Simulation summary

Mg-Pt-Pd-Ag compound Mg4Pt2PdAg (space group R-3m, No. 166) | PBEsol | lowest zone-centre optic mode frequency (negative when imaginary) 70.10 cm⁻¹
potassium manganese selenide (K2MnSe2) (space group Ibam, No. 72) | r2SCAN (remark: not the ground state) | incompressibility 24 GPa